Simulation summary

According to r²SCAN+rVV10, Zr2Fe3Ni (space group R-3m) (remark: not the ground state) has a magnetic moment of 0.91 Bohr magnetons per atom.
At the DFT-HSE06 level, Cu2MnCl4 (space group I-4) shows a magnetic moment of 0.71 Bohr magnetons per atom.
According to PBEsol+SOC, MgY2Ni4Si3 (space group P-4m2) has an electronic DOS in a window of about ±0.2 eV centered on the Fermi energy of 0.661 states/eV per atom.
At the DFT-PBEsol level, WMo3VC5 (space group Amm2) (+2% uniaxial strain along [001]) shows an electronic DOS in a window of about ±0.2 eV centered on the Fermi energy of 0.376 states/eV per atom, an energy relative to the unstrained structure of 5.814 meV atom⁻¹ and a stress along the uniaxial loading direction (positive for tension) of 10.18 GPa.